r2SCAN meta-GGA predicts that orthorhombic Ca<sub>2</sub>Pd<sub>4</sub>Zn<sub>5</sub> (Fmmm, No. 69) has a unscreened plasma energy of free electrons of 4.19 eV, a least unscreened plasma energy over polarisations of 3.05 eV, a lowest plasmon of 6.90 eV, a plasmonic quality −ε1/ε2 at 633 nm of 1.0, a sunlight absorbed by an opaque piece of 34 % and a daylight through a 10 nm film of 39 %. r2SCAN meta-GGA gives tetragonal SrCo<sub>4</sub>Ge<sub>6</sub> (I-42m, No. 121) a unscreened plasma energy of free electrons of 2.50 eV, a least unscreened plasma energy over polarisations of 1.49 eV, a lowest plasmon of 17.11 eV, a sunlight absorbed by an opaque piece of 50 %, a daylight through a 10 nm film of 16 % and a width of hyperbolic range of 0.00 eV. r2SCAN meta-GGA predicts that orthorhombic Sr<sub>2</sub>Pd<sub>5</sub>Ga<sub>3</sub> (Ibam, No. 72) has a unscreened plasma energy of free electrons of 3.30 eV, a least unscreened plasma energy over polarisations of 2.61 eV, a lowest plasmon of 11.13 eV, a plasmonic quality −ε1/ε2 at 633 nm of 0.77, a sunlight absorbed by an opaque piece of 34 % and a daylight through a 10 nm film of 37 %. r2SCAN meta-GGA predicts that tetragonal Ti<sub>5</sub>TaFe<sub>4</sub> (P4/mmm, No. 123) has a unscreened plasma energy of free electrons of 3.32 eV, a least unscreened plasma energy over polarisations of 2.26 eV, a lowest plasmon of 10.43 eV, a sunlight absorbed by an opaque piece of 42 %, a daylight through a 10 nm film of 13 % and a width of hyperbolic range of 0.00 eV. r2SCAN meta-GGA gives hexagonal MgAgGa (P-6m2, No. 187) a unscreened plasma energy of free electrons of 7.23 eV, a least unscreened plasma energy over polarisations of 6.71 eV, a lowest plasmon of 10.76 eV, a plasmonic quality −ε1/ε2 at 633 nm of 0.19, a sunlight absorbed by an opaque piece of 26 % and a daylight through a 10 nm film of 13 %. r2SCAN meta-GGA predicts that tetragonal Pt<sub>2</sub>AsO<sub>6</sub> (P4<sub>2</sub>/mnm, No. 136) has a unscreened plasma energy of free electrons of 2.67 eV, a least unscreened plasma energy over polarisations of 1.31 eV, a sunlight absorbed by an opaque piece of 66 %, a daylight through a 10 nm film of 66 %, a width of hyperbolic range of 0.42 eV and a mean interband ε2 from 800 to 2500 nm of 8.6. r2SCAN meta-GGA predicts that ScMgNiRu (F-43m) has a unscreened plasma energy of free electrons of 5.52 eV, a lowest plasmon of 12.81 eV, a plasmonic quality −ε1/ε2 at 633 nm of 0.48, a sunlight absorbed by an opaque piece of 39 %, a daylight through a 10 nm film of 35 % and a mean interband ε2 from 800 to 2500 nm of 32. r2SCAN meta-GGA gives tetragonal Li<sub>4</sub>RhH<sub>4</sub> (I4/m, No. 87) a unscreened plasma energy of free electrons of 4.03 eV, a least unscreened plasma energy over polarisations of 3.47 eV, a lowest plasmon of 2.85 eV, a width of clear window above plasmon of 0.00 eV, a plasmonic quality −ε1/ε2 at 633 nm of 0.70 and a sunlight absorbed by an opaque piece of 50 %. r2SCAN meta-GGA predicts that tetragonal MgRuZn<sub>2</sub> (P4/mmm, No. 123) has a unscreened plasma energy of free electrons of 5.25 eV, a least unscreened plasma energy over polarisations of 4.45 eV, a lowest plasmon of 15.27 eV, a sunlight absorbed by an opaque piece of 46 %, a daylight through a 10 nm film of 39 % and a width of hyperbolic range of 0.00 eV. r2SCAN meta-GGA gives cubic PdSnSb (F-43m, No. 216) a unscreened plasma energy of free electrons of 6.54 eV, a lowest plasmon of 14.65 eV, a plasmonic quality −ε1/ε2 at 633 nm of 0.27, a sunlight absorbed by an opaque piece of 35 %, a daylight through a 10 nm film of 18 % and a mean interband ε2 from 800 to 2500 nm of 18. r2SCAN meta-GGA gives tetragonal FePd<sub>6</sub>Ga (P4/mmm, No. 123) a unscreened plasma energy of free electrons of 4.60 eV, a least unscreened plasma energy over polarisations of 4.54 eV, a plasmonic quality −ε1/ε2 at 633 nm of 0.32, a sunlight absorbed by an opaque piece of 34 %, a daylight through a 10 nm film of 16 % and a width of hyperbolic range of 0.00 eV. r2SCAN meta-GGA predicts that cubic AgIr<sub>5</sub>S<sub>8</sub> (F-43m, No. 216) has a unscreened plasma energy of free electrons of 1.23 eV, a lowest plasmon of 21.97 eV, a sunlight absorbed by an opaque piece of 61 %, a daylight through a 10 nm film of 39 % and a mean interband ε2 from 800 to 2500 nm of 19. r2SCAN meta-GGA predicts that tetragonal Sc<sub>2</sub>MnAg (P4/mmm, No. 123) has a unscreened plasma energy of free electrons of 4.89 eV, a least unscreened plasma energy over polarisations of 4.68 eV, a lowest plasmon of 11.98 eV, a plasmonic quality −ε1/ε2 at 633 nm of 0.30, a sunlight absorbed by an opaque piece of 43 % and a daylight through a 10 nm film of 46 %. r2SCAN meta-GGA gives monoclinic BaNiIn (C2/m, No. 12) a unscreened plasma energy of free electrons of 3.08 eV, a least unscreened plasma energy over polarisations of 1.81 eV, a lowest plasmon of 9.58 eV, a plasmonic quality −ε1/ε2 at 633 nm of 0.26, a sunlight absorbed by an opaque piece of 44 % and a daylight through a 10 nm film of 38 %. r2SCAN+rVV10 gives orthorhombic ScTe<sub>2</sub> (Immm, No. 71) a unscreened plasma energy of free electrons of 4.01 eV, a least unscreened plasma energy over polarisations of 1.03 eV, a lowest plasmon of 16.67 eV, a sunlight absorbed by an opaque piece of 55 %, a daylight through a 10 nm film of 40 % and a width of hyperbolic range of 1.37 eV. r2SCAN meta-GGA gives trigonal CsRbAu<sub>2</sub>Hg<sub>2</sub> (P-3m1, No. 164) a unscreened plasma energy of free electrons of 3.81 eV, a least unscreened plasma energy over polarisations of 2.54 eV, a lowest plasmon of 1.49 eV, a width of clear window above plasmon of 0.08 eV, a sunlight absorbed by an opaque piece of 58 % and a daylight through a 10 nm film of 48 %. r2SCAN meta-GGA gives cubic Cu<sub>7</sub>Ag (Fm-3m, No. 225) a unscreened plasma energy of free electrons of 8.69 eV, a plasmonic quality −ε1/ε2 at 633 nm of 1.4, a sunlight absorbed by an opaque piece of 19 %, a daylight through a 10 nm film of 41 % and a mean interband ε2 from 800 to 2500 nm of 1.5. r2SCAN meta-GGA gives cubic GdYbCd<sub>2</sub> (Fm-3m, No. 225) a unscreened plasma energy of free electrons of 2.86 eV, a lowest plasmon of 9.06 eV, a plasmonic quality −ε1/ε2 at 633 nm of 0.02, a sunlight absorbed by an opaque piece of 42 %, a daylight through a 10 nm film of 29 % and a mean interband ε2 from 800 to 2500 nm of 32. r2SCAN meta-GGA predicts that tetragonal BaRh<sub>2</sub>GaP (I4mm, No. 107) has a unscreened plasma energy of free electrons of 3.01 eV, a least unscreened plasma energy over polarisations of 2.59 eV, a lowest plasmon of 11.17 eV, a sunlight absorbed by an opaque piece of 51 %, a daylight through a 10 nm film of 33 % and a width of hyperbolic range of 0.00 eV. r2SCAN meta-GGA gives monoclinic Sc<sub>6</sub>GaSe<sub>3</sub>S<sub>2</sub> (C2/m, No. 12) a unscreened plasma energy of free electrons of 3.61 eV, a least unscreened plasma energy over polarisations of 2.68 eV, a lowest plasmon of 18.19 eV, a plasmonic quality −ε1/ε2 at 633 nm of 0.15, a sunlight absorbed by an opaque piece of 51 % and a daylight through a 10 nm film of 48 %. r2SCAN+rVV10 gives rhombohedral Ni<sub>2</sub>SbSe<sub>3</sub> (R-3m, No. 166) a unscreened plasma energy of free electrons of 4.15 eV, a least unscreened plasma energy over polarisations of 3.38 eV, a lowest plasmon of 19.73 eV, a plasmonic quality −ε1/ε2 at 633 nm of 0.41, a sunlight absorbed by an opaque piece of 37 % and a daylight through a 10 nm film of 26 %. r2SCAN meta-GGA gives tetragonal MnPt<sub>2</sub>Au (P4/mmm, No. 123) a unscreened plasma energy of free electrons of 5.57 eV, a least unscreened plasma energy over polarisations of 5.28 eV, a lowest plasmon of 21.81 eV, a sunlight absorbed by an opaque piece of 38 %, a daylight through a 10 nm film of 13 % and a width of hyperbolic range of 0.00 eV. r2SCAN meta-GGA predicts that tetragonal HfNb<sub>2</sub>Ge<sub>2</sub> (P4/mbm, No. 127) has a unscreened plasma energy of free electrons of 2.61 eV, a least unscreened plasma energy over polarisations of 2.40 eV, a lowest plasmon of 19.41 eV, a sunlight absorbed by an opaque piece of 44 %, a daylight through a 10 nm film of 22 % and a width of hyperbolic range of 0.00 eV. r2SCAN meta-GGA predicts that orthorhombic SrPtIn<sub>2</sub> (Cmcm, No. 63) has a unscreened plasma energy of free electrons of 4.29 eV, a least unscreened plasma energy over polarisations of 3.42 eV, a lowest plasmon of 11.24 eV, a plasmonic quality −ε1/ε2 at 633 nm of 0.10, a sunlight absorbed by an opaque piece of 42 % and a daylight through a 10 nm film of 29 %.